| compound | space group | case | method | remark | result |
|---|---|---|---|---|---|
| ScInGaAlO6 | R3 | 1 + 1 superlattice | GGA-PBE | - | formation enthalpy -2.4 eV per atom |
| ZrIn | Pnma | - | PET-OMAD-S (machine-learned potential) | - | formation enthalpy -0.3 eV per atom |
| InGaSbBi | R3m | (2+2) SL | PET-MAD-S 1.6 (machine-learned potential) | - | formation enthalpy -0.1 eV per atom |
| TiNiCo2Si2 | Pmc21 | 1 + 1 superlattice | GGA-PBE | - | electronic DOS in a window of about ±0.4 eV centered on the Fermi energy 0.755 states/eV per atom |
| ordered Sr0.5Ca0.5H2 | P4/mmm | (1+1) SL | PET-OMat-S+D3(BJ) (machine-learned potential) | - | formation enthalpy -0.6 eV per atom |
| MoVTe2Se2 | P3m1 | - | rev-vdW-DF2 | - | atomic volume 23 Å³ per atom |
| MoWS3Se | P3m1 | (2+2) SL | PBE+D3(BJ) | doubtful | conduction-band effective mass 0.57 m0 |
| ordered In0.5Ga0.5S | - | 2D sheet, bilayer, 180° twist, S on top of Ga | HSE | doubtful | E_vac − E_VBM 6.3 eV |
| SnZnTe2 | - | 2D sheet, 2L, θ = 180°, Te atop Te | r²SCAN+D3(BJ) | doubtful | electron affinity χ 5.6 eV |
| AlGaNAs | Pmm2 | - | GGA-PBE | - | atomic volume 17 Å³ per atom |
| Sc2TaNbO8 | P-1 | (2+2) SL | DFT-LDA | doubtful | average nearest-neighbour interatomic distance 1.922 Å |
| InNaO | P4/mmm | - | MACE-MPA-0 (machine-learned potential) | - | atomic volume 17 Å³ per atom |
| KTlPb2I6 | Amm2 | (1+1) SL | r²SCAN | - | formation enthalpy -1.1 eV per atom |
| ordered GaSe0.5S0.5 | - | 2D sheet, double layer, 180° relative rotation, S facing a hollow of the other layer | DFT-LDA | doubtful | electron affinity χ 3.9 eV |
| BaSrPt2Al2 | Pmm2 | (1+1) SL | GGA-PBE | doubtful: it includes the strain energy of another functional's geometry | formation enthalpy -0.7 eV per atom |
| ZrHfTiPdSi4 | Pm | (2+2) SL | GGA-PBEsol | - | electronic DOS in a window of about ±0.4 eV centered on the Fermi energy 0.547 states/eV per atom |